Task: estimate the HSE06 result for Mo_Si in 4H-silicon carbide (4H polytype, quasi-cubic (k) Si site, charge +1, 1 unpaired electron) (remark: rough, as its electronic state depends on the k-points; the force constants are rough).
Answer: on-site force constant of Mo along the softest direction 21.1 eV/Å², intermediate principal on-site spring constant k_mid of molybdenum 25.7 eV/Å² and Mo self-force constant along the stiffest principal axis 34.1 eV/Å²